- tetragonal YZnAsO (space group P4/nmm, No. 129): HSE V/N 17 Å3/atom
- tetragonal GeZrO3 (space group P4mm, No. 99): optB88-vdW V/N 14 Å3/atom
- tetragonal ordered Sn0.2Si0.8 (space group I-4m2, No. 119), +1% equibiaxial strain in (001): GFN1-xTB (tight binding) V/N 24 Å3/atom
- tetragonal Nb2Al (space group I4/mmm, No. 139): OFR2 V/N 17 Å3/atom